Computed values

dehydrated amorphous SiO2 with strained, exposed Si sites and 1.4 free OH/nm², C atom (in C7H6O; bonded to 3 C) of reacted benzaldehyde (inserted into a surface Si-O bond), coverage 0.69 per nm²; r2SCAN ΔSCF on r2SCAN+rVV10 geometries (remark: not checked against measurements; one small patch, and a learned potential made the glass; the surface is metastable, as it has a lower form; other products may be lower); core-level C 1s binding-energy shift (relative to C bonded to 3 C in gaseous benzaldehyde) -0.85 eV; initial-state part of the C 1s shift (relative to C bonded to 3 C in gaseous benzaldehyde) -0.12 eV; final-state (screening) part of the C 1s shift (relative to C bonded to 3 C in gaseous benzaldehyde) -0.73 eV